HSE12s predicts that the (001) AgBa2O4 surface (I4/mmm) (6.4 Å thick) has a theoretical band gap of 0.00 eV.

r2SCAN gives Mo6Ni7 (R-3m) a theoretical band gap of 0.00 eV.

HSE06 predicts that the (110) FeTi4 surface (I4/m) (15.0 Å thick) has a theoretical band gap of 0.00 eV.

LDA predicts that AsBGa2N2 (Imm2) has a theoretical band gap of 0.75 eV.

HSE06 gives the (101) AlNaPo2 surface (I4/mcm) (5.3 Å thick) a theoretical band gap of 2.30 eV.

HISS predicts that the (110) Al5CoPd4 surface (P4/mmm) (6.3 Å thick) has a theoretical band gap of 0.00 eV.

LDA gives the (10-10) surface of CoIn8 (P-62m) (6.7 Å film) a theoretical band gap of 0.00 eV.

DD-r²SCANH gives Cs2GaH4Cl (P4/mmm) a theoretical band gap of 2.88 eV.

TASK gives a sheet of PtS2Cl2 (C2/m) (4 layers) a theoretical band gap of 0.87 eV.

MS-B86bl gives a freestanding sheet of SSi (Cmc2_1) (number of layers: 2) a theoretical band gap of 0.54 eV.

HISS gives the (10-10) surface of Ti6CuTe2 (P-62m) (6.1 Å film) a theoretical band gap of 0.00 eV.

HSEsol gives the (010) Fe5Si surface (Cmmm) (11.8 Å thick) a theoretical band gap of 0.00 eV.

HSE06 predicts that the (001) Cu2InSn surface (Pmmn) (7.1 Å thick) has a theoretical band gap of 0.00 eV.

HSE06 gives the (001) Co3NbTi2 surface (Imma) (17.6 Å thick) a theoretical band gap of 0.00 eV.

HSE06 gives the (110) RhTa4 surface (I4/m) (10.1 Å thick) a theoretical band gap of 0.00 eV.

PBEsol+D3 gives the (001) surface of CsHg2GaTe4 (I222) (14.1 Å film) a theoretical band gap of 1.42 eV.